DFT results

When SeOF2 in Pca21 is calculated with DFT (LDA), the calculated smallest direct gap is 4.040 eV.
When ZrGeSb in P4/nmm is calculated with hybrid DFT (HSE06) (remark: without LO-TO splitting), the maximum zone-center phonon frequency (no LO-TO splitting) is 219 cm-1.
When Al₄GaSbAs₄ in Imm2 (at p = 6 GPa) is calculated with r2SCAN+D4 (remark: without LO-TO splitting), the maximum zone-center phonon frequency (no LO-TO splitting) is 404 cm-1.
When WO3 in Pm-3m is calculated with DFT (r2SCAN) (remark: without LO-TO splitting), the maximum zone-center phonon frequency (no LO-TO splitting) is 576 cm-1.
When YInSe2 in R-3m is calculated with SevenNet-l3i5 (machine-learned potential), the bulk modulus is 29 GPa.
We ran DFT (r2SCAN) on Pt₂SeS in Fmmm and found that its G_Hill is 29.23 GPa, its E_Hill is 81.56 GPa, its highest Γ-point phonon frequency of the simulation cell is 397.4 cm-1, its Poisson's ratio νH in the Hill approximation is 0.395, its polycrystalline P-wave velocity is 4.043 km/s and its isotropic aggregate VS is 1.682 km/s.
When Mg3Zn3S2Te3Se in Cm is calculated with hybrid DFT (HSE06), the volume is 26.6 Å³ per atom.
We ran MACE-MPA-0 (machine-learned potential) on Mg2Hg2S3Se in R3m (-3% biaxial strain in the (11-20) plane, other dimensions held) and found that its E_strain is 16.95 meV/atom and its mean in-plane stress (negative in compression) is -3.676 GPa.